LDA gives a tin-on-germanium substitution in copper germanium sulfide (Cu2GeS3) (Cmc21) (substituted fraction x = 1/6) (remark: doubtful: it includes the strain energy of another functional's geometry) a substitutional energy of 0.27 eV. r2SCAN+SOC gives the (100) face of LaIrSn3 (I4mm) (11.9 Å slab) a density of states N(E) averaged over approximately E_F ± 0.2 eV of 0.377 states/eV per atom. PBEsol gives the (11-20) face of CrIr (P-6m2) (4.0 Å slab) (remark: doubtful) an electron spin polarization in an energy window around E_F of 6.21 %. r2SCAN+SOC predicts that Si substituting for As in BaCu4As2 (R-3m) (1 in 8) (remark: doubtful: it includes the strain energy of another functional's geometry) has a substitutional energy of 0.64 eV. LDA gives the (110) surface of chalcopyrite CuBSe2 (I-42d) (3.7 Å film) a calculated smallest valence-to-conduction band gap at the same k-point of 1.860 eV. r2SCAN+D3(BJ) predicts that a silicon-on-indium substitution (site 3 of 3) in In3GaSe4 (P-1) (substituted fraction x = 1/12) (remark: doubtful: it includes the strain energy of another functional's geometry) has a substitutional energy of 1.87 eV. LDA gives MoPd2 (Cmcm) (remark: doubtful: it includes the strain energy of another functional's geometry) a formation energy from the elements of -0.14 eV per atom. HSE06 gives the (11-20) face of CaIr2O6 (P-31m) (7.9 Å slab) a maximum spin magnetic moment on a single atom of 0.731 μ_B. r2SCAN gives a bromine-on-tellurium substitution (next to 3 Bi) in a sheet of ScGeBiTe4 (substituted fraction x = 1/16) a net spin magnetisation per cell of 1 μ_B and a maximum spin magnetic moment on a single atom of 0.100 μ_B. HSE06 gives neutral antisite arsenic on the aluminum sublattice (site 7 of 7) in InAl7P4As4 (Pm) (pure-element reservoirs, 32-atom supercell) (remark: doubtful: it includes the strain energy of another functional's geometry) an E_f of 2.82 eV. HSE06 gives a scandium-on-tantalum substitution in tantalum dioxide (TaO2) (I41/a) (substituted fraction x = 1/8) (remark: doubtful: it includes the strain energy of another functional's geometry) a substitutional energy of -2.67 eV. MACE-MPA-0 (machine-learned potential) predicts that CuGa2AsSe2 (Cmc21) has a bulk modulus B_0 of 51 GPa. LDA predicts that a hafnium-on-zirconium substitution (11-fold site) in Zr6Bi2As (P31m) (substituted fraction x = 1/18) has a density of states N(E) averaged over approximately E_F ± 0.4 eV of 0.853 states/eV per atom. r2SCAN+rVV10 gives LaScGa6 (P4/mmm) a density of states N(E) averaged over approximately E_F ± 0.4 eV of 0.410 states/eV per atom. GAM predicts that the (001) face of K2TeBr4I2 (C2/m) (6.4 Å slab) (remark: doubtful: it includes the strain energy of another functional's geometry) has an E_surf of 0.07 J m-2. r2SCAN predicts that Nb2Mo2O9N (P1) (middle impurity pair) has a density of states N(E) averaged over approximately E_F ± 0.4 eV of 0.201 states/eV per atom and a defect–defect interaction energy (negative if attractive) of -0.898 eV.